Computed values

Crystal & Case & Method & Remark & Result \\
\hline
(101) surface of α-cristobalite SiO2 with 4.9 Q³ silanols/nm² & band of the antisymmetric Hf-Cl stretch of Cl bonded to Hf (one mode per cell) at the reacting site before the step O-HfCl3* + H2Se → O-HfCl2(SeH)* + HCl (earlier: HfCl4 binds at O-H and loses Cl as HCl), supercell cross-section 1.6 nm² & r2SCAN+rVV10 & not checked against measurements; less sure, as it couples to atoms that were held & infrared intensity (per cell, field normal to the surface) 5.5 km/mol \\
H-terminated Si0.5Ge0.5(100)-(2×1) (one H per dimer atom) & Zr atom (in Cl3Zr; bonded to 3 Cl, and to Si of the surface) of the adsorbed product of the step Si-H* + ZrCl4 → Si-ZrCl3* + HCl, θ = 0.82 nm⁻² & PBEsol ΔSCF on r2SCAN+rVV10 geometries & not checked against measurements; one random arrangement of the alloy; the product may have lower forms; less sure, as electrons probably drifted into a level that the hole pulls down; less sure for a transition metal in a compound & core-level Zr 3d5/2 binding-energy shift (relative to Zr bonded to 4 Cl in gaseous ZrCl4) -3.10 eV \\
CH3C(O)2CHC(CH)O on Rh(100) & - & rev-vdW-DF2 & this method missed its lab check & formation energy (against CH4(g), H2O(g) and H2(g)) 5.32 eV \\
4H-SiC & Be_{Si}-Al_{Si} pair, energetically preferred configuration in each charge state & r²SCAN & the spin is unsure; not checked against measurements & lowest principal value of the elastic dipole (positive if it expands the crystal) (charge -1, Fermi level at the valence band top) -1.9 eV; middle principal value of the elastic dipole (positive if it expands the crystal) (charge -1, Fermi level at the valence band top) 1.8 eV; highest principal value of the elastic dipole (positive if it expands the crystal) (charge -1, Fermi level at the valence band top) 11.9 eV \\
fluorinated (001)-oriented m-HfO2 slab with 7.6 bridge-bonded F atoms per nm² & F atom (bonded to Cl, and to Hf of the surface) of intact adsorbed ClF3, θ = 0.95 nm⁻² & r2SCAN ΔSCF on r2SCAN+rVV10 geometries & not checked against measurements; one of several forms of this termination; the surface is metastable, as it has a lower form; at best metastable, as a reacted form is lower & initial-state part of the F 1s shift (relative to F bonded to Cl in gaseous ClF3, 1.71 Å from its heavy neighbour) 0.93 eV \\
biaxially strained (+1.5%) clean Si(001)-(2×1) & reaction Sn (adatom) + Si (top layer) → Sn (top layer) + Si (adatom) (an adatom's exchange into the top layer), periodic surface cell, 2.44 nm² & RPBE//r2SCAN+rVV10 & not checked against measurements & reaction energy 0.23 eV \\
amorphous In-Ga-Zn-O (In:Ga:Zn = 1:3:6) & O atom (bonded to 3 In and 1 Zn; 3.81 Å from the defect) at an O vacancy (charge +2; the missing O was bonded to 1 Ga and 3 Zn; nearest metals Zn at 2.0 Å, Zn at 2.1 Å, Zn at 2.1 Å, Ga at 2.5 Å and Zn at 3.2 Å) & HSE06 on r2SCAN geometries & such values missed their lab check; a learned potential made the glass & quadrupole coupling C_Q of ¹⁷O 3.72 MHz \\
wet-etch cleavage of the Hf–O bond of Hf(OH)3–OTi(OH)3 (doped/mixed HfO2 cluster model) by HF(aq) with H3O⁺(aq) & with 3 extra waters treated explicitly, 1 mol L⁻¹ preassembled etchant, metal first coordinates the incoming group & r2SCAN-D4/SMD//B3LYP-D4 & this method missed its lab check; includes the metal's uptake of water; the metal may hold too few waters; forms with a further bridge, which can be much lower, were left out & Gibbs energy of the first transition state relative to the separated reactants (Hf-F forms, 25 °C) -56.2 kJ/mol; Gibbs energy of the first intermediate relative to the separated reactants (with the bond whole and a new group other than water on the metal, 25 °C) -132.9 kJ/mol; Gibbs energy of the second intermediate relative to the separated reactants (with the bond whole and a new group other than water on the metal, 25 °C) -117.7 kJ/mol; Gibbs energy of the third transition state relative to the separated reactants (Hf-O breaks, 25 °C) -70.6 kJ/mol \\
amorphous In-Zn-O with In:Zn = 1:2 & In atom (bonded to 5 O; 3.49 Å from the defect) at an O vacancy holding one H (charge -1; as H on metal; the missing O was bonded to 2 In and 2 Zn; nearest metals Zn at 1.9 Å, In at 2.1 Å, Zn at 2.4 Å, In at 2.5 Å and Zn at 2.9 Å) & LAK on r2SCAN geometries & such values missed their lab check, which had only other elements; a learned potential made the glass; it may ionize in a larger cell; metals trap two of the electrons, and in HSE06 such forms are almost never as stable as charge +1; includes a lasting rearrangement of the glass & quadrupole coupling C_Q of ¹¹⁵In -233 MHz \\
substitutional F at the O site in a-InGaZnO with In:Ga:Zn = 10:1:1 & in place of an O atom that was bonded to four In atoms at 2.11, 2.18, 2.20 and 2.44 Å & HSE06 (relaxed in HSE06) & a learned potential made the glass; not checked against measurements; one site in one model & Fermi level, counted upwards from the conduction band minimum, at which the ion takes two electrons and parts into a neutral O vacancy and a distant ion (charge +1) 1.02 eV \\
Si3N4 on the polar faces of GaN & Ga atom (bonded to 1 H at 1.81 Å and 4 N at 1.97 to 2.02 Å; bonded to the added H; 4.0 Å into the GaN from the interface at the N face (000-1) of GaN) at interstitial H (charge -1; 4.7 Å into the GaN from the interface at the N face (000-1) of GaN) in a stack & PBEsol ΔSCF on HSE06 geometries & atoms' shifts narrowly missed their lab check; one small model of the interface & core-level Ga 2p binding-energy shift (relative to the mean line inside the GaN without the defect) -0.63 eV; initial-state part of the Ga 2p shift (relative to the mean line inside the GaN without the defect) -0.61 eV; final-state (screening) part of the Ga 2p shift (relative to the mean line inside the GaN without the defect) -0.02 eV \\
CH3OH on the Ru(0001) surface at a hexafluoroacetylacetonate precoverage of 1.3 nm⁻² & 1.59 nm² cell, hfac: hexafluoroacetylacetonate & RPBE//rev-vdW-DF2 & the same calculation in rev-vdW-DF2 missed its lab check on clean surfaces; the clean surface's cell may differ in width & change in adsorption energy from the clean surface (positive if weaker) -0.20 eV \\